Computed values

Formula & System & Method & Remark & Result \\
\hline
Lu-doped polar orthorhombic ZrO$_{2}$ (Pca2₁) with Lu on 6.25% of cation sites and charge-compensating vacancies on 1.56% of O sites & (111) film, -2% biaxial strain, one Zr$_{30}$Lu$_{2}$O$_{63}$ SQS & LDA & not checked against measurements & mean static relative permittivity at constant strain 23.9; out-of-plane static dielectric constant at fixed strain 24.2; mean electronic dielectric constant 5.42; clamped static relative permittivity along a (long axis) 20.0; constant-strain static dielectric constant, b-axis component 24.6; static relative permittivity ε$_{r}$ along the polar c-axis at constant strain 27.1 \\
tetragonal (P42/nmc) Hf0.75Zr0.25O2 with La on 6.25% of the cation sites and compensating vacancies on 1.56% of the O sites & stress-free, one quasi-random Hf23Zr7La2O63 cell & r²SCAN+rVV10 & this method missed its lab check; the tetragonal cell is distorted, and is tetragonal only on average; the cell is held, and may deform if free; linear only in small fields; the atoms moved further after the cell was relaxed, which leaves some stress & mean static relative permittivity at constant strain 46.6; minimum principal static dielectric constant (clamped, constant strain) 24.2; intermediate principal low-frequency dielectric constant at constant strain, ionic plus electronic 36.1; greatest principal value of the static relative permittivity tensor at zero strain change 79.4 \\
tetragonal P42/nmc ZrO$_{2}$ with Al and Ta substituting 6.25% and 6.25% of the cations, respectively & σ = 0, single SQS configuration, Zr$_{28}$Al$_{2}$Ta$_{2}$O$_{64}$ & LDA & the same calculation in r2SCAN+rVV10 missed its lab check; the cell is held, and may deform if free; functionals disagree widely & mean static relative permittivity at constant strain 45.5; minimum principal static dielectric constant (clamped, constant strain) 20.0; intermediate principal low-frequency dielectric constant at constant strain, ionic plus electronic 53.5; greatest principal value of the static relative permittivity tensor at zero strain change 62.9 \\
P42/nmc tetragonal Hf$_{0.5}$Zr$_{0.5}$O$_{2}$, Be on 3.12% of cation sites, compensating O vacancies on 1.56% of O sites & polar-phase (001) in-plane lattice, ε$_{∥}$ = 0%, this phase in its lowest-energy epitaxial orientation, single quasirandom Zr$_{16}$Hf$_{15}$BeO$_{63}$ supercell & r²SCAN+rVV10 & this method missed its lab check; the tetragonal cell is distorted, and is tetragonal only on average & mean static relative permittivity at constant strain 33.2; static κ normal to the film at fixed strain, in-plane fourfold axis 38.4; minimum principal static dielectric constant (clamped, constant strain) 19.2; intermediate principal low-frequency dielectric constant at constant strain, ionic plus electronic 37.4; greatest principal value of the static relative permittivity tensor at zero strain change 42.9 \\
RP-structured Sr$_{3}$Hf$_{2}$O$_{7}$ & (001) film at +2% biaxial strain, space group Cmc21, the ideal Ruddlesden-Popper cell's axes a ≤ b, single domain at 0 K and fixed strain & LDA & not checked against measurements & average static permittivity ⟨ε$_{s}$⟩ 27.8; out-of-plane static κ 15.9; static dielectric constant along a 33.8; static κ along the b axis 33.8; static ε$_{r}$ along c 15.9 \\
germanium-doped tetragonal-phase ZrO$_{2}$ (P42/nmc), doping level 6.25% of cation sites & polar-phase (001) in-plane lattice, ε$_{∥}$ = +3%, this phase in its lowest-energy epitaxial orientation, single quasirandom Zr$_{30}$Ge$_{2}$O$_{64}$ supercell & r2SCAN & the same calculation in r2SCAN+rVV10 missed its lab check; the tetragonal cell is distorted, and is tetragonal only on average & mean static relative permittivity at constant strain 19.0; static κ normal to the film at fixed strain, in-plane fourfold axis 20.8; minimum principal static dielectric constant (clamped, constant strain) 14.7; intermediate principal low-frequency dielectric constant at constant strain, ionic plus electronic 20.7; greatest principal value of the static relative permittivity tensor at zero strain change 21.6 \\
monoclinic HfO$_{2}$, space group P21/c, doped with aluminum (6.25% of cation sites) and containing 1.56% compensating oxygen vacancies & polar-phase (001) in-plane lattice, ε$_{∥}$ = +1%, this phase in its lowest-energy epitaxial orientation, single quasirandom Hf$_{30}$Al$_{2}$O$_{63}$ supercell & LDA & not checked against measurements & mean static relative permittivity at constant strain 17.0; static permittivity normal to the film at fixed strain, with its long axis in the film's plane and its twofold axis in the film's plane 19.6; mean electronic dielectric constant 4.86; minimum principal static dielectric constant (clamped, constant strain) 14.3; intermediate principal low-frequency dielectric constant at constant strain, ionic plus electronic 17.2; greatest principal value of the static relative permittivity tensor at zero strain change 19.6 \\
perovskite CaTiO3 with 2 interstitial H and 1 Ca vacancy in 8 formula units & lowest arrangement found, stress-free, space group P1, pseudocubic axes a ≤ b ≤ c, single domain at 0 K and fixed strain & LDA & the same calculation in r2SCAN+rVV10 missed its lab check; the cell is polar, so this may be a frozen ferroelectric's response; r2SCAN+rVV10 overestimates undoped CaTiO3's permittivity & average static permittivity ⟨ε$_{s}$⟩ 87.7; static dielectric constant along a 77.3; static κ along the b axis 139; static ε$_{r}$ along c 46.4 \\
Ce-substituted ZrO$_{2}$ (monoclinic, P21/c) with a Ce cation fraction of 3.12% & σ = 0, single SQS configuration, Zr$_{31}$CeO$_{64}$ & r2SCAN & - & mean static relative permittivity at constant strain 20.5; minimum principal static dielectric constant (clamped, constant strain) 17.0; intermediate principal low-frequency dielectric constant at constant strain, ionic plus electronic 21.4; greatest principal value of the static relative permittivity tensor at zero strain change 23.2 \\
rutile TiO2 & (100) film at -2% biaxial strain, space group Pnnm, the ideal rutile cell's axes, single domain at 0 K and fixed strain & LDA & the same calculation in r2SCAN+rVV10 missed its lab check; undoped rutile TiO2 comes out much too soft & average static permittivity ⟨ε$_{s}$⟩ 155; out-of-plane static κ 176; static dielectric constant along a 176; static κ along the b axis 110; static ε$_{r}$ along c 180 \\
8-formula-unit anatase TiO$_{2}$ cell containing 2 substitutional Sc_Ti and 2 interstitial Li_i & lowest-energy configuration in the search, zero-stress geometry, symmetry P$\bar{1}$, a ≤ b along the parent anatase axes, single-domain crystal at constant strain, 0 K & PBEsol & the same calculation in r2SCAN+rVV10 missed its lab check; functionals give different space groups & average static permittivity ⟨ε$_{s}$⟩ 50.0; static dielectric constant along a 45.9; static κ along the b axis 81.2; static ε$_{r}$ along c 22.8 \\
P42/nmc tetragonal Hf$_{0.5}$Zr$_{0.5}$O$_{2}$, Ga on 6.25% of cation sites, compensating O vacancies on 1.56% of O sites & polar-phase (111) in-plane lattice, ε$_{∥}$ = +3%, this phase in its lowest-energy epitaxial orientation, single quasirandom Hf$_{15}$Zr$_{15}$Ga$_{2}$O$_{63}$ supercell & PBEsol & the same calculation in r2SCAN+rVV10 missed its lab check; the tetragonal cell is distorted, and is tetragonal only on average & mean static relative permittivity at constant strain 44.0; static relative permittivity perpendicular to the film plane, strain held fixed, 4-fold axis inclined about 55° to the normal 33.4; minimum principal static dielectric constant (clamped, constant strain) 19.8; intermediate principal low-frequency dielectric constant at constant strain, ionic plus electronic 37.4; greatest principal value of the static relative permittivity tensor at zero strain change 74.6 \\
t-HfO$_{2}$ (P42/nmc) & pinned to the (001) surface mesh of the polar phase at -1% biaxial strain, own lowest-energy film orientation & PBEsol & the same calculation in r2SCAN+rVV10 missed its lab check & mean static relative permittivity at constant strain 66.1; static κ normal to the film at fixed strain, in-plane fourfold axis 99.2; minimum principal static dielectric constant (clamped, constant strain) 17.8; intermediate principal low-frequency dielectric constant at constant strain, ionic plus electronic 81.4; greatest principal value of the static relative permittivity tensor at zero strain change 99.2 \\
t-Hf$_{0.25}$Zr$_{0.75}$O$_{2}$ (P42/nmc) & σ = 0, single SQS configuration, Zr$_{24}$Hf$_{8}$O$_{64}$ & PBEsol & the same calculation in r2SCAN+rVV10 missed its lab check & mean static relative permittivity at constant strain 56.6; minimum principal static dielectric constant (clamped, constant strain) 19.2; intermediate principal low-frequency dielectric constant at constant strain, ionic plus electronic 74.2; greatest principal value of the static relative permittivity tensor at zero strain change 76.3 \\
tetragonal (P42/nmc) HfO2 with Lu on 12.5% of the cation sites and Nb on 12.5% of the cation sites & stress-free, one quasi-random Hf24Lu4Nb4O64 cell & HSE06 & the same calculation in r2SCAN+rVV10 missed its lab check; the tetragonal cell is distorted, and is tetragonal only on average & mean static relative permittivity at constant strain 37.0; minimum principal static dielectric constant (clamped, constant strain) 21.5; intermediate principal low-frequency dielectric constant at constant strain, ionic plus electronic 41.3; greatest principal value of the static relative permittivity tensor at zero strain change 48.2 \\
Sc-doped polar orthorhombic Hf$_{0.5}$Zr$_{0.5}$O$_{2}$ (Pca2₁) with Sc on 12.5% of cation sites and charge-compensating vacancies on 3.12% of O sites & (111) film, -2% biaxial strain, one Hf$_{14}$Zr$_{14}$Sc$_{4}$O$_{62}$ SQS & r²SCAN+rVV10 & not checked against measurements; the polar phase is strongly distorted & mean static relative permittivity at constant strain 31.0; out-of-plane static dielectric constant at fixed strain 32.1; mean electronic dielectric constant 4.82; clamped static relative permittivity along a (long axis) 21.2; constant-strain static dielectric constant, b-axis component 25.9; static relative permittivity ε$_{r}$ along the polar c-axis at constant strain 45.8 \\
monoclinic Hf$_{0.5}$Zr$_{0.5}$O$_{2}$, space group P21/c, doped with nickel (6.25% of cation sites) and containing 3.12% compensating oxygen vacancies & σ = 0, single SQS configuration, Hf$_{15}$Zr$_{15}$Ni$_{2}$O$_{62}$ & PBEsol & - & mean static relative permittivity at constant strain 18.7; minimum principal static dielectric constant (clamped, constant strain) 15.8; intermediate principal low-frequency dielectric constant at constant strain, ionic plus electronic 19.5; greatest principal value of the static relative permittivity tensor at zero strain change 20.7 \\
polar orthorhombic (Pca21) ZrO2 with Sm on 18.8% of the cation sites and compensating vacancies on 4.69% of the O sites & stress-free, one quasi-random Zr26Sm6O61 cell & r²SCAN+rVV10 & the polar phase is strongly distorted; linear only in small fields & mean static relative permittivity at constant strain 30.5; clamped static relative permittivity along a (long axis) 22.9; constant-strain static dielectric constant, b-axis component 28.2; static relative permittivity ε$_{r}$ along the polar c-axis at constant strain 40.5 \\
monoclinic HfO$_{2}$, space group P21/c, doped with aluminum (12.5% of cation sites) and containing 3.12% compensating oxygen vacancies & polar-phase (001) in-plane lattice, ε$_{∥}$ = 0%, this phase in its lowest-energy epitaxial orientation, single quasirandom Hf$_{28}$Al$_{4}$O$_{62}$ supercell & r²SCAN+rVV10 & not checked against measurements & mean static relative permittivity at constant strain 17.5; out-of-plane static permittivity at fixed strain, long axis along the film normal and twofold axis in plane 14.5; mean electronic dielectric constant 4.44; minimum principal static dielectric constant (clamped, constant strain) 14.3; intermediate principal low-frequency dielectric constant at constant strain, ionic plus electronic 18.1; greatest principal value of the static relative permittivity tensor at zero strain change 20.0 \\
Gd–Ti co-doped polar o-phase ZrO$_{2}$ (Pca2_1) with Gd on 12.5% and Ti on 6.25% of cation sites, compensated by vacancies on 3.12% of O sites & σ = 0, single SQS configuration, Zr$_{26}$Gd$_{4}$Ti$_{2}$O$_{62}$ & r2SCAN & the polar phase is strongly distorted & mean static relative permittivity at constant strain 27.8; clamped static relative permittivity along a (long axis) 23.3; constant-strain static dielectric constant, b-axis component 29.0; static relative permittivity ε$_{r}$ along the polar c-axis at constant strain 31.1 \\
polar orthorhombic (Pca21) HfO$_{2}$ with Si on 6.25% of the cation sites & (111) film, -1% biaxial strain, one Hf$_{30}$Si$_{2}$O$_{64}$ SQS & r²SCAN+rVV10 & not checked against measurements & mean static relative permittivity at constant strain 22.8; out-of-plane static dielectric constant at fixed strain 22.5; mean electronic dielectric constant 4.63; clamped static relative permittivity along a (long axis) 17.9; constant-strain static dielectric constant, b-axis component 24.9; static relative permittivity ε$_{r}$ along the polar c-axis at constant strain 25.6 \\
coherent, periodic (001) multilayer of perovskite-phase SrTiO$_{3}$ and BaTiO$_{3}$ & 1 and 1 cation planes in turn, stress-free, space group Cm, pseudocubic axes a ≤ b, single domain at 0 K and fixed strain & LDA & the same calculation in r2SCAN+rVV10 missed its lab check; functionals disagree over twofold along one direction; the cell is polar, so this may be a frozen ferroelectric's response; omits the quantum motion that keeps real SrTiO3 non-polar & average static permittivity ⟨ε$_{s}$⟩ 228; out-of-plane ε$_{s}$ 281; static dielectric constant along a 201; static κ along the b axis 201; static ε$_{r}$ along c 281 \\
P42/nmc tetragonal Hf$_{0.5}$Zr$_{0.5}$O$_{2}$, Y on 6.25% of cation sites, compensating O vacancies on 1.56% of O sites & polar-phase (001) in-plane lattice, ε$_{∥}$ = -2%, this phase in its lowest-energy epitaxial orientation, single quasirandom Hf$_{15}$Zr$_{15}$Y$_{2}$O$_{63}$ supercell & LDA & the same calculation in r2SCAN+rVV10 missed its lab check & mean static relative permittivity at constant strain 33.6; static κ normal to the film at fixed strain, in-plane fourfold axis 39.0; minimum principal static dielectric constant (clamped, constant strain) 22.6; intermediate principal low-frequency dielectric constant at constant strain, ionic plus electronic 37.6; greatest principal value of the static relative permittivity tensor at zero strain change 40.6 \\
Al-P co-doped m-Hf$_{0.5}$Zr$_{0.5}$O$_{2}$ (P21/c), 9.38 cat% Al and 9.38 cat% P & σ = 0, single SQS configuration, Hf$_{13}$Zr$_{13}$Al$_{3}$P$_{3}$O$_{64}$ & r²SCAN+rVV10 & - & mean static relative permittivity at constant strain 18.8; minimum principal static dielectric constant (clamped, constant strain) 15.7; intermediate principal low-frequency dielectric constant at constant strain, ionic plus electronic 18.7; greatest principal value of the static relative permittivity tensor at zero strain change 22.0 \\